Simulation summary

According to r2SCAN+U and HSE06, triclinic MnSb3(PO4)6 (P1) has a high-frequency dielectric constant of 2.79, an ionic dielectric constant ε_ion of 3.69, a refractive index (RI) of 1.67, a n_max − n_min of 0.037, a sub-bandgap reflectance of 0.063 and an electronic polarizability of 39.5 Å³ per formula unit.
According to r2SCAN+U, orthorhombic LiMnVO4 (Cmcm) (temperature: 300 K) has a median phonon MFP for thermal transport of 22 nm, a median group velocity of heat-carrying phonons of 3.3 km/s and a median lifetime of heat-carrying phonons of 5.8 ps.
According to r2SCAN, orthorhombic SrMn2S4 (Fdd2) (temperature: 600 K) has a median phonon MFP for thermal transport of 15 nm, a median group velocity of heat-carrying phonons of 2.2 km/s and a median lifetime of heat-carrying phonons of 6.5 ps.
At the r2SCAN+rVV10 level, orthorhombic Ag3VSe2S2 (Cmm2) (temperature: 300 K) shows a wavenumber below which vibrational modes carry 50% of the heat current of 18 cm⁻¹ and a wavenumber below which vibrational modes carry 90% of the heat current of 50 cm⁻¹.